Simulation summary

Ag9 In5 (P3m1, No. 156) by vdW-DF-C09 -> formation energy 0.08 eV per atom
VSnS2Se2 (P3m1), +1.6% biaxial strain in the (0001) plane by r2SCAN+D3(BJ) -> calculated band gap 0.00 eV
Al8 Co1 Cu3 (C2, No. 5) by DFT-PBE -> mean distance from the Co site to its 10 nearest neighbours 2.498 Å
Al1 As3 Ga2 (I-4m2, No. 119) by DFT-PBEsol -> lattice constant a 4.015 Å, lattice constant c 16.96 Å, density 4.750 g/cm³, mean distance to the nearest neighbour 2.455 Å
Fe4 Pd1 Pt3 (Cmmm, No. 65) by DFT (r2SCAN) -> density of states within about 0.2 eV of the Fermi level 0.631 states/eV per atom, spin polarisation near the Fermi level -54.44 %, largest spin moment on one atom 3.248 μB
GeSi4C5 (I-4), -2% uniaxial strain along [110] by DFT (LDA) -> mean electron effective mass 0.29 electron masses
InAl2GaSe6, sheet, +1.2% biaxial strain in its plane by DFT-PBE -> hole mass (harmonic mean over directions) 0.536 m_e, energy relative to the unstrained cell 2.188 meV/atom, mean in-plane stress, positive in tension 1.098 N/m
Te3 Y1 (Cmcm, No. 63) by PBE+D3(BJ) -> calculated band gap 0.00 eV